Formula	Symmetry	System	Functional	Remark	Result
FeAl	Pm-3m	Sn substituting for Fe, 1 in 16	GGA-PBEsol	-	ΔE_sub 2.1 eV
Ba₂Sr₇	#162	V_{Ba} (q = 0) defect, 27-atom cell, Sr-rich	rev-vdW-DF2	doubtful: it includes the strain energy of another functional's geometry	energy of formation 1.2 eV
HfFeNiSi₂	#119	(100) face, 5.5 Å film	PBEsol+DMFT	-	largest lasting magnetic moment of any d shell in the paramagnetic regime 0.926 μB; max. d-shell μ_inst 1.888 μB; effective mass enhancement 1.726
Mg₂Rh₃Ge₂	#166	-	WC	-	calculated band-gap energy 0.0 eV
La₂Cu₃Ga₄Al	#115	-	MVS	-	average DOS within approximately ±0.4 eV of the Fermi level 0.430 states/eV per atom
MnRh2S4	I41/amd	Al substituting for Rh, 1 in 8	PBEsol+DMFT	-	largest lasting magnetic moment of any d shell in the paramagnetic regime 4.692 μB; max. d-shell μ_inst 4.728 μB
Al₅P₃As₂	-	(010) thin film, about 8 Å thick ({110} on the underlying cubic axes), with Sb for the outermost As	HSE	-	ionization potential (IP) 5.9 eV
CsYMnBr₆	#149	(112̄0) face, 3.5 Å film	EV93	-	total magnetic moment per atom 0.6 μB per atom